Relaxed structures from a DFT study of an adlayer of Cp on Al-terminated Ni2Al3(10-11)

They can include metastable forms and reference structures, such as a clean host or a free molecule. Learned potentials proposed many of the starting structures, and made any amorphous part.

A slab (Al60C15H15Ni30), relaxed in rev-vdW-DF2 with the first 50 atoms held:
120
Lattice="11.7163 0 0 -5.5533 10.3166 0 0 0 27.5" pbc="T T F"
Al 5.361 1.13 6
Al 1.908 3.193 6
Al -1.546 5.256 6
Al 6.716 7.32 6
Al 3.262 9.383 6
Al 2.685 0.572 6.108
Al 8.154 1.882 6.054
Al -0.769 2.635 6.108
Al 4.7 3.946 6.054
Al 7.493 4.698 6.108
Al 1.246 6.009 6.054
Al 4.039 6.762 6.108
Al -2.208 8.072 6.054
Al 0.585 8.825 6.108
Al 6.055 10.136 6.054
Ni 9.837 0.777 7.418
Ni 6.383 2.841 7.418
Ni 2.929 4.904 7.418
Ni -0.524 6.967 7.418
Ni -3.978 9.031 7.418
Ni 7.162 0.221 7.528
Ni 3.708 2.284 7.528
Ni 0.254 4.348 7.528
Ni -3.2 6.411 7.528
Ni 5.063 8.474 7.528
Al 2.598 0.427 8.839
Al -0.856 2.49 8.839
Al 7.407 4.553 8.839
Al 3.953 6.617 8.839
Al 0.499 8.68 8.839
Al 5.391 1.179 8.892
Al 8.184 1.932 8.946
Al 1.937 3.243 8.892
Al 4.73 3.995 8.946
Al -1.517 5.306 8.892
Al 1.276 6.059 8.946
Al 6.746 7.369 8.892
Al -2.178 8.122 8.946
Al 3.292 9.433 8.892
Al 6.085 10.185 8.946
Ni 7.074 0.074 10.257
Ni 3.62 2.138 10.257
Ni 0.166 4.201 10.257
Ni -3.287 6.264 10.257
Ni 4.975 8.328 10.257
Ni 0.945 1.582 10.366
Ni 9.207 3.645 10.366
Ni 5.753 5.708 10.366
Ni 2.299 7.771 10.366
Ni -1.155 9.835 10.366
Al 4.67 3.868 11.616
Al 1.19 5.949 11.619
Al 2.615 0.469 11.742
Al 5.409 1.247 11.722
Al 8.11 1.774 11.698
Al -0.832 2.521 11.743
Al 1.961 3.29 11.741
Al 7.436 4.612 11.748
Al -1.467 5.355 11.721
Al 3.988 6.677 11.739
Al -2.289 7.987 11.692
Al 3.358 9.486 11.73
Al 6.018 10.051 11.681
Al 6.751 7.422 11.808
Al 0.543 8.738 11.755
Ni 9.11 3.515 13.114
Ni -1.223 9.687 13.113
Ni 9.896 0.857 13.229
Ni 0.851 1.438 13.21
Ni 6.465 2.891 13.192
Ni 2.969 4.978 13.16
Ni 5.635 5.524 13.179
Ni -0.517 7.066 13.187
Ni 2.2 7.586 13.203
Ni -3.935 9.13 13.207
Al 4.53 3.583 14.321
Al 1 5.679 14.322
Al 5.585 1.004 14.387
Al 1.908 3.192 14.427
Al -1.76 5.399 14.392
Al 3.05 9.52 14.402
Al 3.972 6.632 14.538
Al 6.848 7.251 14.539
Al 2.732 0.544 14.581
Al -0.814 2.684 14.587
Al 7.38 4.579 14.626
Al 6.004 10.049 14.553
Al 8.165 1.833 14.68
Al -2.293 8.049 14.654
Al 0.498 8.65 14.655
C 5.924 7.76 16.333
C 4.479 7.179 16.419
C 5.723 9.302 16.436
C 3.269 0.004 16.527
C 8.617 2.664 16.498
C -1.561 2.901 16.534
C -1.796 8.847 16.488
C 7.978 4.079 16.564
C -0.249 8.922 16.584
C 3.623 8.311 16.841
C 4.316 9.491 16.848
C 5.597 0.017 16.922
C 4.466 0.791 16.888
C -1.411 4.332 16.88
C -2.617 4.986 16.895
H 9.444 0.137 17.138
H 4.443 1.857 17.124
H -0.454 4.8 17.119
H 4.384 6.28 17.052
H 2.573 8.208 17.125
H -5.264 9.816 17.084
H 2.398 0.189 17.176
H 6.589 0.388 17.19
H -0.997 2.22 17.191
H 7.108 4.171 17.234
H -2.743 6.038 17.16
H 6.545 7.392 17.172
H 0.211 8.183 17.26
H -2.225 8.265 17.323
H 8.288 2.048 17.355

A slab (Al60C15H15Ni30), relaxed in rev-vdW-DF2 with the first 50 atoms held:
120
Lattice="11.7163 0 0 -5.5533 10.3166 0 0 0 27.5" pbc="T T F"
Al 5.361 1.13 6
Al 1.908 3.193 6
Al -1.546 5.256 6
Al 6.716 7.32 6
Al 3.262 9.383 6
Al 2.685 0.572 6.108
Al 8.154 1.882 6.054
Al -0.769 2.635 6.108
Al 4.7 3.946 6.054
Al 7.493 4.698 6.108
Al 1.246 6.009 6.054
Al 4.039 6.762 6.108
Al -2.208 8.072 6.054
Al 0.585 8.825 6.108
Al 6.055 10.136 6.054
Ni 9.837 0.777 7.418
Ni 6.383 2.841 7.418
Ni 2.929 4.904 7.418
Ni -0.524 6.967 7.418
Ni -3.978 9.031 7.418
Ni 7.162 0.221 7.528
Ni 3.708 2.284 7.528
Ni 0.254 4.348 7.528
Ni -3.2 6.411 7.528
Ni 5.063 8.474 7.528
Al 2.598 0.427 8.839
Al -0.856 2.49 8.839
Al 7.407 4.553 8.839
Al 3.953 6.617 8.839
Al 0.499 8.68 8.839
Al 5.391 1.179 8.892
Al 8.184 1.932 8.946
Al 1.937 3.243 8.892
Al 4.73 3.995 8.946
Al -1.517 5.306 8.892
Al 1.276 6.059 8.946
Al 6.746 7.369 8.892
Al -2.178 8.122 8.946
Al 3.292 9.433 8.892
Al 6.085 10.185 8.946
Ni 7.074 0.074 10.257
Ni 3.62 2.138 10.257
Ni 0.166 4.201 10.257
Ni -3.287 6.264 10.257
Ni 4.975 8.328 10.257
Ni 0.945 1.582 10.366
Ni 9.207 3.645 10.366
Ni 5.753 5.708 10.366
Ni 2.299 7.771 10.366
Ni -1.155 9.835 10.366
Al 8.13 1.792 11.647
Al 4.63 3.882 11.649
Al -2.252 8 11.624
Al 2.64 0.48 11.742
Al 5.441 1.263 11.675
Al 7.435 4.6 11.722
Al -1.488 5.372 11.715
Al 1.215 5.908 11.664
Al 6.79 7.426 11.716
Al 0.526 8.742 11.742
Al 5.981 10.06 11.663
Al -0.828 2.55 11.762
Al 1.962 3.274 11.81
Al 3.991 6.669 11.763
Al 3.307 9.47 11.81
Ni 0.854 1.418 13.133
Ni 2.197 7.616 13.133
Ni 6.445 2.947 13.161
Ni 9.096 3.473 13.19
Ni 5.656 5.529 13.191
Ni -0.463 7.054 13.184
Ni -3.932 9.126 13.184
Ni -1.283 9.623 13.207
Ni 9.879 0.863 13.262
Ni 2.986 4.982 13.264
Al 5.356 1.128 14.298
Al -1.451 5.202 14.352
Al 6.626 7.376 14.354
Al -2.408 7.737 14.366
Al 7.97 1.682 14.451
Al 4.612 3.694 14.459
Al 1.147 5.862 14.527
Al 5.971 9.976 14.526
Al 2.665 0.525 14.576
Al -0.794 2.566 14.612
Al 1.912 3.209 14.579
Al 7.483 4.678 14.578
Al 3.99 6.711 14.611
Al 0.552 8.789 14.576
Al 3.271 9.396 14.579
C 1.484 2.445 16.442
C 2.798 8.661 16.442
C 2.067 0.989 16.503
C -0.071 2.264 16.536
C 3.379 7.207 16.536
C 1.241 8.48 16.503
C 7.276 4.306 16.72
C 0.908 0.13 16.828
C 1.037 7.052 16.827
C -0.271 0.835 16.851
C 7.784 2.965 16.939
C 5.843 4.223 16.927
C 2.218 6.35 16.851
H 8.841 2.705 17.009
H 5.173 5.081 16.978
H 7.848 5.191 17.018
H 10.48 0.397 17.126
H 2.294 5.294 17.127
H 0.066 6.621 17.087
H -4.562 9.387 17.088
H 2.912 0.852 17.197
C 6.704 2.117 17.201
H -0.57 2.947 17.241
C 5.506 2.892 17.19
H 4.217 7.097 17.244
H 0.718 9.156 17.198
H 1.856 3.048 17.291
H 3.151 9.276 17.29
H 6.769 1.048 17.4
H 4.503 2.516 17.388

A slab (Al60C15H15Ni30), relaxed in rev-vdW-DF2 with the first 50 atoms held:
120
Lattice="11.7163 0 0 -5.5533 10.3166 0 0 0 27.5" pbc="T T F"
Al 5.361 1.13 6
Al 1.908 3.193 6
Al -1.546 5.256 6
Al 6.716 7.32 6
Al 3.262 9.383 6
Al 2.685 0.572 6.108
Al 8.154 1.882 6.054
Al -0.769 2.635 6.108
Al 4.7 3.946 6.054
Al 7.493 4.698 6.108
Al 1.246 6.009 6.054
Al 4.039 6.762 6.108
Al -2.208 8.072 6.054
Al 0.585 8.825 6.108
Al 6.055 10.136 6.054
Ni 9.837 0.777 7.418
Ni 6.383 2.841 7.418
Ni 2.929 4.904 7.418
Ni -0.524 6.967 7.418
Ni -3.978 9.031 7.418
Ni 7.162 0.221 7.528
Ni 3.708 2.284 7.528
Ni 0.254 4.348 7.528
Ni -3.2 6.411 7.528
Ni 5.063 8.474 7.528
Al 2.598 0.427 8.839
Al -0.856 2.49 8.839
Al 7.407 4.553 8.839
Al 3.953 6.617 8.839
Al 0.499 8.68 8.839
Al 5.391 1.179 8.892
Al 8.184 1.932 8.946
Al 1.937 3.243 8.892
Al 4.73 3.995 8.946
Al -1.517 5.306 8.892
Al 1.276 6.059 8.946
Al 6.746 7.369 8.892
Al -2.178 8.122 8.946
Al 3.292 9.433 8.892
Al 6.085 10.185 8.946
Ni 7.074 0.074 10.257
Ni 3.62 2.138 10.257
Ni 0.166 4.201 10.257
Ni -3.287 6.264 10.257
Ni 4.975 8.328 10.257
Ni 0.945 1.582 10.366
Ni 9.207 3.645 10.366
Ni 5.753 5.708 10.366
Ni 2.299 7.771 10.366
Ni -1.155 9.835 10.366
Al 8.124 1.802 11.619
Al 4.632 3.885 11.616
Al 2.63 0.46 11.738
Al 5.419 1.228 11.733
Al -0.828 2.551 11.742
Al 7.439 4.611 11.728
Al -1.494 5.389 11.719
Al 1.183 5.91 11.693
Al -2.262 7.995 11.674
Al 0.518 8.718 11.741
Al 3.315 9.495 11.725
Al 6.02 10.029 11.656
Al 1.969 3.269 11.786
Al 3.986 6.668 11.75
Al 6.787 7.397 11.812
Ni 0.842 1.43 13.107
Ni 6.438 2.913 13.146
Ni 2.226 7.621 13.12
Ni 9.912 0.841 13.2
Ni 9.09 3.473 13.193
Ni 2.938 4.988 13.2
Ni 5.651 5.529 13.173
Ni -0.477 7.056 13.211
Ni -3.911 9.104 13.21
Ni -1.239 9.675 13.206
Al 7.984 1.539 14.341
Al 4.508 3.65 14.326
Al 5.362 1.132 14.409
Al -1.36 5.164 14.394
Al 3.443 9.273 14.404
Al 1.797 3.277 14.534
Al 7.415 4.587 14.525
Al -2.258 7.959 14.538
Al 6.03 10.015 14.519
Al 2.648 0.577 14.554
Al -0.833 2.538 14.591
Al 3.969 6.598 14.631
Al 6.579 7.399 14.563
Al 0.627 8.785 14.6
Al 1.182 5.96 14.656
C 1.476 2.503 16.415
C 7.601 5.291 16.418
C 7.456 6.84 16.351
C -2.787 7.359 16.422
C 2.061 1.058 16.489
C -0.066 2.324 16.53
C 1.687 6.738 16.489
C 1.169 8.204 16.542
C 3.232 6.841 16.575
C 0.906 0.193 16.813
C -1.978 6.187 16.84
C -0.272 0.906 16.85
C 8.989 5.042 16.855
C 3.498 8.245 16.94
C 2.358 9.007 16.913
H 6.831 4.782 17.023
H 10.476 0.483 17.129
H 9.364 4.057 17.14
H -0.928 6.242 17.131
H -2.643 8.241 17.072
H -4.565 9.454 17.083
H 2.917 0.93 17.169
H -0.574 3.026 17.206
H 1.871 3.147 17.22
H 3.723 6.097 17.221
H 6.87 7.203 17.218
H 0.299 8.369 17.199
H 4.487 8.612 17.223
H 2.313 10.068 17.167
H 1.286 6.132 17.322

A slab (Al60C15H15Ni30), relaxed in rev-vdW-DF2 with the first 50 atoms held:
120
Lattice="11.7163 0 0 -5.5533 10.3166 0 0 0 27.5" pbc="T T F"
Al 5.361 1.13 6
Al 1.908 3.193 6
Al -1.546 5.256 6
Al 6.716 7.32 6
Al 3.262 9.383 6
Al 2.685 0.572 6.108
Al 8.154 1.882 6.054
Al -0.769 2.635 6.108
Al 4.7 3.946 6.054
Al 7.493 4.698 6.108
Al 1.246 6.009 6.054
Al 4.039 6.762 6.108
Al -2.208 8.072 6.054
Al 0.585 8.825 6.108
Al 6.055 10.136 6.054
Ni 9.837 0.777 7.418
Ni 6.383 2.841 7.418
Ni 2.929 4.904 7.418
Ni -0.524 6.967 7.418
Ni -3.978 9.031 7.418
Ni 7.162 0.221 7.528
Ni 3.708 2.284 7.528
Ni 0.254 4.348 7.528
Ni -3.2 6.411 7.528
Ni 5.063 8.474 7.528
Al 2.598 0.427 8.839
Al -0.856 2.49 8.839
Al 7.407 4.553 8.839
Al 3.953 6.617 8.839
Al 0.499 8.68 8.839
Al 5.391 1.179 8.892
Al 8.184 1.932 8.946
Al 1.937 3.243 8.892
Al 4.73 3.995 8.946
Al -1.517 5.306 8.892
Al 1.276 6.059 8.946
Al 6.746 7.369 8.892
Al -2.178 8.122 8.946
Al 3.292 9.433 8.892
Al 6.085 10.185 8.946
Ni 7.074 0.074 10.257
Ni 3.62 2.138 10.257
Ni 0.166 4.201 10.257
Ni -3.287 6.264 10.257
Ni 4.975 8.328 10.257
Ni 0.945 1.582 10.366
Ni 9.207 3.645 10.366
Ni 5.753 5.708 10.366
Ni 2.299 7.771 10.366
Ni -1.155 9.835 10.366
Al 4.668 3.865 11.622
Al 1.182 5.946 11.615
Al 2.615 0.458 11.739
Al 5.412 1.246 11.724
Al 8.12 1.767 11.687
Al -0.821 2.529 11.748
Al 1.966 3.287 11.74
Al 7.422 4.595 11.713
Al 3.984 6.674 11.728
Al 6.766 7.447 11.731
Al -2.273 7.975 11.697
Al 0.531 8.729 11.749
Al 6 10.059 11.675
Al -1.482 5.34 11.772
Al 3.337 9.46 11.806
Ni 9.109 3.511 13.11
Ni -1.223 9.686 13.116
Ni 9.903 0.858 13.197
Ni 0.87 1.419 13.206
Ni 6.468 2.901 13.208
Ni 2.992 4.974 13.15
Ni 5.631 5.541 13.191
Ni -0.517 7.048 13.204
Ni 2.193 7.588 13.169
Ni -3.935 9.116 13.225
Al 4.532 3.582 14.335
Al 1.056 5.706 14.322
Al 5.593 1 14.394
Al 1.907 3.196 14.425
Al 6.907 7.223 14.412
Al 7.447 4.623 14.527
Al -1.663 5.337 14.507
Al 3.958 6.663 14.524
Al 3.116 9.482 14.539
Al 5.993 10.036 14.543
Al 2.744 0.543 14.589
Al 8.178 1.808 14.625
Al -0.799 2.614 14.59
Al 0.522 8.655 14.632
Al -2.261 8.036 14.663
C 3.986 8.925 16.337
C 4.156 7.377 16.413
C 5.444 9.47 16.433
C 8.73 2.473 16.529
C -1.545 3.054 16.452
C -1.738 4.591 16.501
C -1.752 8.82 16.495
C -2.281 10.283 16.538
C -0.205 8.939 16.57
C 5.604 0.04 16.912
C 4.451 0.782 16.898
C 7.861 3.624 16.856
C 8.58 4.805 16.872
C 5.548 7.155 16.86
C 6.267 8.319 16.868
H 3.394 6.864 17.024
H 11.109 0.055 17.06
H 4.396 1.846 17.138
H 6.811 3.536 17.149
H -0.998 5.167 17.075
H 2.395 0.132 17.184
H 6.587 0.43 17.184
H 8.618 1.614 17.211
H 8.171 5.778 17.156
H 5.94 6.178 17.154
H 0.29 8.214 17.236
H -4.401 8.399 17.165
H 3.378 9.29 17.186
H -0.913 2.693 17.282
H -2.142 8.224 17.34

A slab (Al60C20H20Ni30), relaxed in rev-vdW-DF2 with the first 50 atoms held:
130
Lattice="11.7163 0 0 -5.5533 10.3166 0 0 0 27.5" pbc="T T F"
Al 5.361 1.13 6
Al 1.908 3.193 6
Al -1.546 5.256 6
Al 6.716 7.32 6
Al 3.262 9.383 6
Al 2.685 0.572 6.108
Al 8.154 1.882 6.054
Al -0.769 2.635 6.108
Al 4.7 3.946 6.054
Al 7.493 4.698 6.108
Al 1.246 6.009 6.054
Al 4.039 6.762 6.108
Al -2.208 8.072 6.054
Al 0.585 8.825 6.108
Al 6.055 10.136 6.054
Ni 9.837 0.777 7.418
Ni 6.383 2.841 7.418
Ni 2.929 4.904 7.418
Ni -0.524 6.967 7.418
Ni -3.978 9.031 7.418
Ni 7.162 0.221 7.528
Ni 3.708 2.284 7.528
Ni 0.254 4.348 7.528
Ni -3.2 6.411 7.528
Ni 5.063 8.474 7.528
Al 2.598 0.427 8.839
Al -0.856 2.49 8.839
Al 7.407 4.553 8.839
Al 3.953 6.617 8.839
Al 0.499 8.68 8.839
Al 5.391 1.179 8.892
Al 8.184 1.932 8.946
Al 1.937 3.243 8.892
Al 4.73 3.995 8.946
Al -1.517 5.306 8.892
Al 1.276 6.059 8.946
Al 6.746 7.369 8.892
Al -2.178 8.122 8.946
Al 3.292 9.433 8.892
Al 6.085 10.185 8.946
Ni 7.074 0.074 10.257
Ni 3.62 2.138 10.257
Ni 0.166 4.201 10.257
Ni -3.287 6.264 10.257
Ni 4.975 8.328 10.257
Ni 0.945 1.582 10.366
Ni 9.207 3.645 10.366
Ni 5.753 5.708 10.366
Ni 2.299 7.771 10.366
Ni -1.155 9.835 10.366
Al 5.995 10.039 11.63
Al 2.615 0.462 11.715
Al 5.436 1.234 11.737
Al 8.111 1.788 11.658
Al -0.835 2.523 11.715
Al 4.642 3.862 11.658
Al 7.421 4.587 11.728
Al -1.491 5.372 11.737
Al 1.197 5.92 11.658
Al 3.973 6.654 11.724
Al -2.274 7.992 11.658
Al 0.519 8.71 11.728
Al 1.956 3.277 11.808
Al 6.776 7.402 11.775
Al 3.304 9.476 11.776
Ni 0.838 1.408 13.085
Ni 9.13 3.511 13.14
Ni -1.241 9.705 13.139
Ni 9.871 0.848 13.168
Ni 6.426 2.894 13.229
Ni 2.983 4.998 13.218
Ni 5.663 5.561 13.161
Ni -0.503 7.032 13.229
Ni 2.208 7.625 13.162
Ni -3.938 9.097 13.166
Al 2.576 0.489 14.541
Al 5.183 1.239 14.457
Al 8.126 1.799 14.504
Al -0.795 2.508 14.539
Al 4.566 3.813 14.472
Al 7.444 4.614 14.514
Al -1.375 5.158 14.458
Al 1.187 5.829 14.471
Al 6.669 7.375 14.512
Al -2.275 8.012 14.502
Al 0.528 8.743 14.514
Al 3.324 9.374 14.514
Al 5.944 9.959 14.452
Al 1.896 3.177 14.589
Al 4.016 6.729 14.566
C 7.933 5.306 16.347
C 7.604 6.845 16.309
C 0.898 9.505 16.347
C 2.407 9.95 16.31
C 1.37 2.303 16.407
C 1.948 0.855 16.468
C 7.909 1.182 16.475
C -0.179 2.139 16.469
C -2.727 7.538 16.474
C 5.683 0.452 16.631
C -2.307 5.235 16.635
C 3.965 6.641 16.724
C 0.781 0 16.766
C 11.324 0.71 16.769
C 6.545 1.513 16.819
C -1.786 6.499 16.822
H 4.518 7.562 16.929
H 10.36 0.273 17.035
H 4.644 0.454 16.965
H -1.81 4.324 16.971
H 5.589 5.111 17.026
C 4.528 5.338 17.016
C 2.551 6.523 17.019
H 1.85 7.351 17.029
H -4.711 9.26 17.034
H 8.69 1.677 17.067
H 6.224 2.518 17.11
H 7.386 4.765 17.14
H -0.75 6.697 17.114
H 6.935 7.115 17.148
H -2.665 8.464 17.063
H 0.682 8.767 17.141
H 2.964 9.49 17.149
H 2.763 0.726 17.199
H -0.676 2.804 17.194
H 1.709 2.865 17.281
C 3.503 4.481 17.403
C 2.28 5.215 17.405
H 3.627 3.434 17.672
H 1.298 4.829 17.674

A slab (Al60C20H20Ni30), relaxed in rev-vdW-DF2 with the first 50 atoms held:
130
Lattice="11.7163 0 0 -5.5533 10.3166 0 0 0 27.5" pbc="T T F"
Al 5.361 1.13 6
Al 1.908 3.193 6
Al -1.546 5.256 6
Al 6.716 7.32 6
Al 3.262 9.383 6
Al 2.685 0.572 6.108
Al 8.154 1.882 6.054
Al -0.769 2.635 6.108
Al 4.7 3.946 6.054
Al 7.493 4.698 6.108
Al 1.246 6.009 6.054
Al 4.039 6.762 6.108
Al -2.208 8.072 6.054
Al 0.585 8.825 6.108
Al 6.055 10.136 6.054
Ni 9.837 0.777 7.418
Ni 6.383 2.841 7.418
Ni 2.929 4.904 7.418
Ni -0.524 6.967 7.418
Ni -3.978 9.031 7.418
Ni 7.162 0.221 7.528
Ni 3.708 2.284 7.528
Ni 0.254 4.348 7.528
Ni -3.2 6.411 7.528
Ni 5.063 8.474 7.528
Al 2.598 0.427 8.839
Al -0.856 2.49 8.839
Al 7.407 4.553 8.839
Al 3.953 6.617 8.839
Al 0.499 8.68 8.839
Al 5.391 1.179 8.892
Al 8.184 1.932 8.946
Al 1.937 3.243 8.892
Al 4.73 3.995 8.946
Al -1.517 5.306 8.892
Al 1.276 6.059 8.946
Al 6.746 7.369 8.892
Al -2.178 8.122 8.946
Al 3.292 9.433 8.892
Al 6.085 10.185 8.946
Ni 7.074 0.074 10.257
Ni 3.62 2.138 10.257
Ni 0.166 4.201 10.257
Ni -3.287 6.264 10.257
Ni 4.975 8.328 10.257
Ni 0.945 1.582 10.366
Ni 9.207 3.645 10.366
Ni 5.753 5.708 10.366
Ni 2.299 7.771 10.366
Ni -1.155 9.835 10.366
Al 1.209 5.904 11.642
Al -2.256 8.003 11.634
Al 6.004 10.062 11.639
Al 2.63 0.475 11.749
Al 8.109 1.772 11.678
Al -0.825 2.526 11.732
Al 4.638 3.863 11.686
Al 7.4 4.535 11.667
Al -1.49 5.382 11.673
Al 3.97 6.649 11.722
Al 0.525 8.739 11.733
Al 5.418 1.255 11.753
Al 1.97 3.272 11.787
Al 6.782 7.417 11.755
Al 3.323 9.456 11.818
Ni 9.134 3.473 13.132
Ni 2.184 7.606 13.103
Ni 9.87 0.874 13.238
Ni 0.86 1.414 13.191
Ni 2.994 4.964 13.193
Ni 5.674 5.586 13.162
Ni -0.462 7.038 13.156
Ni -3.935 9.09 13.205
Ni -1.26 9.646 13.211
Ni 6.46 2.952 13.289
Al -1.387 5.185 14.271
Al 7.64 4.887 14.359
Al -2.385 7.712 14.413
Al 5.863 9.893 14.385
Al 5.588 1.017 14.452
Al 1.883 3.232 14.518
Al 1.183 5.836 14.484
Al 3.964 6.739 14.533
Al 6.64 7.372 14.528
Al 2.628 0.433 14.556
Al 8.13 1.782 14.574
Al -0.776 2.562 14.591
Al 4.697 3.918 14.565
Al 0.502 8.68 14.589
Al 3.147 9.421 14.606
C 2.792 2.712 16.314
C 3.046 1.165 16.393
C 2.694 8.5 16.422
C 4.208 3.36 16.476
C 3.308 7.064 16.458
C 1.145 8.295 16.504
C 4.497 1.035 16.733
C -1.077 2.649 16.735
C 2.163 6.173 16.75
C 5.099 2.26 16.849
C 0.973 6.856 16.786
C 6.932 7.042 16.849
H -3.902 9.092 16.848
C 9.201 2.482 16.903
H 8.475 3.291 16.855
H -0.579 3.608 16.901
C -3.752 8.017 16.899
H 4.962 0.094 17.027
H 2.257 5.117 17.003
H 5.879 7.256 17.02
H 6.142 2.401 17.146
H 2.131 3.026 17.145
H 4.276 4.24 17.135
C 7.556 5.761 17.071
H 0.024 6.389 17.056
C -2.514 7.361 17.061
H 2.436 0.669 17.168
C -0.487 1.417 17.197
C -2.782 5.968 17.211
H 4.109 6.932 17.203
H -1.558 7.857 17.215
H 0.582 1.234 17.272
H 7.012 4.833 17.251
H 0.647 8.935 17.251
H 3.032 9.064 17.297
C 8.968 1.195 17.397
H -2.04 5.199 17.417
C 10.22 0.536 17.559
H 7.99 0.772 17.62
H 4.815 9.833 17.91

A slab (Al60C20H20Ni30), relaxed in rev-vdW-DF2 with the first 50 atoms held:
130
Lattice="11.7163 0 0 -5.5533 10.3166 0 0 0 27.5" pbc="T T F"
Al 5.361 1.13 6
Al 1.908 3.193 6
Al -1.546 5.256 6
Al 6.716 7.32 6
Al 3.262 9.383 6
Al 2.685 0.572 6.108
Al 8.154 1.882 6.054
Al -0.769 2.635 6.108
Al 4.7 3.946 6.054
Al 7.493 4.698 6.108
Al 1.246 6.009 6.054
Al 4.039 6.762 6.108
Al -2.208 8.072 6.054
Al 0.585 8.825 6.108
Al 6.055 10.136 6.054
Ni 9.837 0.777 7.418
Ni 6.383 2.841 7.418
Ni 2.929 4.904 7.418
Ni -0.524 6.967 7.418
Ni -3.978 9.031 7.418
Ni 7.162 0.221 7.528
Ni 3.708 2.284 7.528
Ni 0.254 4.348 7.528
Ni -3.2 6.411 7.528
Ni 5.063 8.474 7.528
Al 2.598 0.427 8.839
Al -0.856 2.49 8.839
Al 7.407 4.553 8.839
Al 3.953 6.617 8.839
Al 0.499 8.68 8.839
Al 5.391 1.179 8.892
Al 8.184 1.932 8.946
Al 1.937 3.243 8.892
Al 4.73 3.995 8.946
Al -1.517 5.306 8.892
Al 1.276 6.059 8.946
Al 6.746 7.369 8.892
Al -2.178 8.122 8.946
Al 3.292 9.433 8.892
Al 6.085 10.185 8.946
Ni 7.074 0.074 10.257
Ni 3.62 2.138 10.257
Ni 0.166 4.201 10.257
Ni -3.287 6.264 10.257
Ni 4.975 8.328 10.257
Ni 0.945 1.582 10.366
Ni 9.207 3.645 10.366
Ni 5.753 5.708 10.366
Ni 2.299 7.771 10.366
Ni -1.155 9.835 10.366
Al 4.665 3.871 11.621
Al 2.616 0.461 11.731
Al 5.431 1.229 11.736
Al 8.125 1.783 11.669
Al -0.829 2.534 11.735
Al 1.992 3.31 11.68
Al 7.426 4.589 11.734
Al 1.175 5.931 11.668
Al 3.989 6.678 11.729
Al 6.8 7.424 11.715
Al -2.254 7.983 11.674
Al 0.518 8.72 11.738
Al 5.99 10.035 11.679
Al -1.51 5.353 11.81
Al 3.305 9.482 11.783
Ni 0.846 1.429 13.097
Ni 9.895 0.848 13.181
Ni 6.434 2.884 13.215
Ni 9.131 3.508 13.159
Ni 2.972 5.027 13.162
Ni 5.639 5.553 13.192
Ni -0.484 7.029 13.223
Ni 2.214 7.621 13.16
Ni -3.94 9.101 13.205
Ni -1.263 9.692 13.18
Al 1.792 3.263 14.302
Al 4.497 3.691 14.328
Al 6.553 7.431 14.394
Al 5.228 1.188 14.453
Al 8.143 1.811 14.526
Al 7.441 4.646 14.512
Al -2.304 7.95 14.52
Al 0.525 8.725 14.515
Al 3.354 9.375 14.506
Al 2.576 0.559 14.594
Al -0.803 2.484 14.626
Al -1.356 5.147 14.585
Al 1.216 5.911 14.576
Al 3.973 6.727 14.629
Al 5.995 10.038 14.618
C 0.932 9.462 16.347
C 2.392 10.001 16.264
C 7.814 1.223 16.449
C 8.027 5.106 16.42
C -2.24 5.667 16.363
C -2.446 7.208 16.435
C 0.3 0.45 16.478
C 1.826 0.701 16.557
C -0.341 1.842 16.601
H 1.907 4.735 16.553
H 4.388 5.379 16.597
C 5.651 0.328 16.703
C 3.621 6.161 16.711
C 6.417 1.463 16.808
C 2.215 5.749 16.798
C 7.202 6.218 16.939
C -3.821 7.394 16.946
H 4.6 0.267 16.998
C 1.953 2.101 17.023
H 7.936 4.163 16.986
H -1.665 7.745 17.003
H 8.542 1.707 17.115
H 6.027 2.442 17.102
C 0.732 2.719 17.072
H 0.805 8.632 17.06
H 3.026 9.566 17.055
H 10.441 1.891 17.175
H -1.659 5.312 17.238
H -3.171 10.287 17.167
H 2.899 2.566 17.312
H 6.175 6.106 17.286
H -4.233 8.35 17.272
H 6.108 10.087 17.275
H 0.548 3.735 17.423
C 3.785 7.181 17.713
C 1.603 6.525 17.795
H 4.713 7.717 17.92
H 0.557 6.455 18.098
C 2.565 7.41 18.339
H 2.37 8.171 19.094
